Computed values

crystal; functional; remark; log10 k_HPL at 100 °C (k in cm³/molecule/s); log10 k_HPL at 200 °C (k in cm³/molecule/s); log10 k_HPL at 300 °C (k in cm³/molecule/s); log10 k_HPL at 400 °C (k in cm³/molecule/s)
gas-phase conversion of WBr5 to W(NH2NH)Br4 via protonolysis by N2H4 with release of HBr; transition-state theory with Eckart tunneling on r2SCAN-D4//ωB97X-D3(BJ); "the same calculation in ωB97M-V missed its lab check on rates; overstated, as the saddle lies below the reactants; strong spin-orbit coupling is left out"; -11.4; -12.2; -12.6; -12.9